Q: What does r2SCAN+SOC give for the (010) face of iron dinitride (FeN2) [#58] (4.6 Å thick)?
A: The electron work function is 4.54 eV.